First-principles data

We ran DD-PBE0 on HSE06 geometries on Na on Mg's site next to a vacancy of O in MgO in Fm-3m (charge 0, spin 1/2, about C4v symmetry, nucleus: Mg with 5 O at 2.02 to 2.10 Å, 3.13 Å from the atom with the most spin, mean of 4 alike) and found that its quadrupole coupling eQVzz/h of ²⁵Mg is 6.30 MHz and its net spin on the atom (in its Voronoi cell) is 0.124 electrons.